| crystal | space group | theory | bulk modulus [GPa] |
|---|---|---|---|
| orthorhombic C₅Re₄Ta | Amm2 | r²SCAN | 413 |